{"compound": "underdense amorphous InGaZnO4 of density 5.53 g/cm³", "system": "O atom (bonded to 1 Ga and 3 Zn; 3.52 Å from the defect) at interstitial H (charge +1; as a hydroxyl; nearest metals Zn at 2.5 Å, Ga at 2.5 Å, Zn at 2.5 Å, Ga at 2.7 Å and Zn at 3.0 Å)", "method": "HSE06 on r2SCAN geometries", "remark": "such values missed their lab check; a learned potential made the glass", "quadrupole coupling C_Q of ¹⁷O [MHz]": -2.09}
{"compound": "Ni(PF3)3 + NH3 → NiH(NH2)(PF3)3 (gas phase, oxidative addition)", "method": "ωB97X-D3(BJ)", "activation entropy at 298 K and 1 bar (from separated reactants, triplet path) [J/(mol K)]": -128.8, "zero-point contribution to the activation enthalpy (from separated reactants, triplet path) [kJ/mol]": -15.7}
{"compound": "(100) surface of silicon, initially bare with p(2×2) buckled dimers, after addition of 10.2 chlorine atoms per square nanometer", "system": "one impact of a neutral 25 eV Ar atom, incident along the normal, on a line that passes 1.95 Å from Cl 1.1 Å below the top and 1.75 Å from Si 4.3 Å below the top, slab at 0 K, depths below the host's highest atom, negative above it", "method": "r2SCAN molecular dynamics", "remark": "one trajectory, not a mean", "distance from the projectile to its nearest atom (at 452.4 fs) [Å]": 3.91}
{"compound": "CH3OH(ads) on RuAl(100) with Al termination", "method": "optB88-vdW//rev-vdW-DF2", "remark": "the same calculation in rev-vdW-DF2 missed its lab check on binding energies", "harmonic free energy of adsorption at 10 Pa (200 °C) [eV]": 0.40, "harmonic free energy of adsorption at 10 Pa (300 °C) [eV]": 0.63, "harmonic free energy of adsorption at 10 Pa (400 °C) [eV]": 0.87}
{"compound": "CCCHO adsorbed on the Ru(10-15) surface", "method": "rev-vdW-DF2", "shortest bond from adsorbate C to surface Ru [Å]": 2.00, "shortest bond from adsorbate O to surface Ru [Å]": 2.13, "longest C-C bond length within the adsorbate [Å]": 1.44, "C-H bond length within the adsorbate [Å]": 1.10, "C-O bond length within the adsorbate [Å]": 1.31}
{"compound": "amorphous HfO2 with 6.7 OH per nm²", "system": "C atom (bonded to 3 H and C) of intact adsorbed BuSH, coverage 0.84 per nm²", "method": "PBEsol ΔSCF on r2SCAN+rVV10 geometries", "remark": "not checked against measurements; one small patch, and a learned potential made the glass", "core-level C 1s binding-energy shift (relative to C bonded to 3 H and C in gaseous BuSH) [eV]": -1.05}
{"compound": "atomic N adsorbed on amorphous SiO2 with 2.1 OSiMe3 and 2.1 OH per nm²", "system": "coverage 0.69 per nm²", "method": "r2SCAN+rVV10", "remark": "distant slab atoms move, so it may depend on the cell's size; one small patch, and a learned potential made the glass; the surface is metastable, as it has a lower form; at best metastable, as a reacted form is lower in r2SCAN+rVV10; a bond of the surface opens", "net Bader charge on the adsorbate [e]": -0.68, "vacuum level shift on adsorption [eV]": -0.07, "magnitude of the adsorbate's Hirshfeld spin moment [μB]": 0.66}
{"compound": "the reaction SiH4* + Br* → SiH3* + HBr* on Si-terminated ZrSi2(021) (axes c < a < b)", "method": "rev-vdW-DF2", "remark": "not checked against measurements", "reaction energy (each species adsorbed separately) [eV]": 0.68}
{"compound": "H–O bond cleavage in adsorbed OH, leaving H* and O*, on Al3Ta(110) with Al termination", "method": "harmonic transition-state theory on optB88-vdW//rev-vdW-DF2", "remark": "the same calculation in rev-vdW-DF2 missed its lab check on barriers", "log10 of the forward rate constant in s⁻¹ (200 °C)": 4.4, "log10 of the forward rate constant in s⁻¹ (300 °C)": 5.8, "log10 of the forward rate constant in s⁻¹ (400 °C)": 6.9}
{"compound": "pseudomorphic Ag bilayer on the Mo(110) surface", "method": "r2SCAN+rVV10", "remark": "the added element's arrangement is assumed", "d-band centre of top-layer Ag relative to the Fermi level [eV]": -4.47}
{"compound": "a-Si3N4 with 4.3 NH2 sites and 4.3 NH sites per nm² of surface", "system": "Cl atom (bonded to 3 F, and to N of the surface) of intact adsorbed ClF3, coverage 0.86 per nm²", "method": "r2SCAN on r2SCAN+rVV10 geometries", "remark": "one small patch, and a learned potential made the glass; the surface is metastable, as it has a lower form; at best metastable, as a reacted form is lower", "Bader charge of Cl (ground state) [e]": 1.06}
{"compound": "rhodium monosilicide", "space_group": "Pnma", "system": "neutral Va(Rh), removed Rh referred to the pure element", "method": "r2SCAN+rVV10 on rescaled r2SCAN geometries", "remark": "not checked against measurements", "defect formation energy [eV]": 3.01}